DFT results

1. Ibam Ba2ZnAs2(110)/I-42d CuGaSe2(101): r2SCAN+rVV10 work of separation 0.759 J m⁻², minimum interfacial distance 2.31 Å, interface dipole -1.80 eV
2. P42/mnm RuO2(110)/Fm-3m LiBr(100): r2SCAN+rVV10 (remark: this method failed a lab check: work of separation) work of separation 0.734 J m⁻²